Crystal & Symmetry & Theory & Result \\
\hline
Li2RhPtCd2In2 & P-4m2 & r2SCAN & width of the hyperbolic frequency range 0.00 eV; average imaginary part of the interband relative permittivity (800–2500 nm) 16 \\
Ni$_2$Ru$_3$Rh$_6$ & P-1, #2 & r2SCAN & volume per atom 13.2 Å³/atom \\
Nb$_{14}$MoIn & P4/mmm, #123 & r2SCAN & ΔH$_f$ -0.02 eV per atom \\
Ag$_4$Te$_3$S$_8$ & R-3m, #166 & HSE06 & calculated band gap 0.00 eV \\
Ti$_2$FePt$_2$CuAl$_2$ & P-4m2, #115 & r2SCAN & Bader volume averaged over Ti sites 9.3 Å³; Bader volume averaged over Fe sites 14.7 Å³; Bader volume averaged over Pt sites 25.9 Å³; Bader volume averaged over Cu sites 14.6 Å³; Bader volume averaged over Al sites 6.7 Å³ \\
trigonal erbium trihydride & - & r2SCAN & C11 205 GPa; C12 58.2 GPa; C13 21.4 GPa; C33 188 GPa; C44 44.1 GPa; C14 -1.8 GPa \\
La2AuGa4Al3 & P-4m2 & r2SCAN & Bader volume averaged over La sites 23.1 Å³; Bader volume averaged over Au sites 25.6 Å³; Bader volume averaged over Ga sites 23.9 Å³; Bader volume averaged over Al sites 12.4 Å³ \\
PbScPuO6 & P-31c & r2SCAN & magnetic moment 0.00 μB per atom \\
RbTlSnS3 & Cmcm & r2SCAN+rVV10 & ΔE(VB1–VB2) 0.03 eV \\
Hf$_3$RhIr$_2$Al$_3$ & P-62m, #189 & r2SCAN & NN Rh–Al separation 2.52 Å; NN Ir–Al separation 2.70 Å; NN Hf–Ir separation 2.77 Å \\
FeCo$_6$Zn & P-6m2, #187 & r2SCAN & J$_s$ 1.73 T; spin polarization ratio at the Fermi level -68 % \\
HgGeBr2 & R3m & r2SCAN+rVV10 & ΔH$_f$ -0.34 eV per atom \\